DFT results

compound; space group; case; theory; remark; vacuum work function [eV]
YScCu2; P4/mmm; (110) surface plane, 4.7 Å slab; r2SCAN; -; 3.3
Fe2Ir5Ni2; C2/m; (001) surface, 11.1 Å film; PBEsol; not the ground state; 5.2
Ba2As; I4/mmm; (100) surface plane, 9.8 Å slab; HSEsol; -; 2.0
RuN2; Pnnm; (100) surface, 10.2 Å film; HSE06; doubtful; 4.4
Y8ZnAl2; C2/m; (100) surface plane, 8.8 Å slab; PBEsol; -; 3.4
BaInP; P4/nmm; (110) surface plane, 9.6 Å slab; GAM; -; 3.4
TaSn3SSe7; Pm; sheet, 2 layers; rVV10; -; 5.5
Mg4SnSb; P4/mmm; (101) surface plane, 3.9 Å slab; BEEF-vdW; -; 3.1
Ni2InGa2; -; (10-10) film, about 11 Å thick (on the ordered crystal's own axes), with Pb for the outermost Ga; MVS; -; 4.2
Sc2Co2Zn; Immm; (100) surface, 7.9 Å film; vdW-DF2; -; 3.5
V2GaC; P6_3/mmc; (11-20) surface plane, 7.3 Å slab; LDA; -; 4.1
MgFe4Sn6; I-42m; (100) surface plane, 9.8 Å slab; r2SCAN; -; 4.3
TiV2; -; (10-10) thin film, thickness ≈ 13 Å; HSEsol; -; 4.2
Mg3YSc3; P6_3/m; (0001) surface plane, 13.1 Å slab; r2SCAN+D3(BJ)-ATM; -; 3.7
W5RuIr4; P4/mmm; (101) surface plane, 10.9 Å slab; SG4; -; 4.5
TiTa2Nb2; C2/m; (110) surface plane, 13.0 Å slab; HSE06; -; 4.0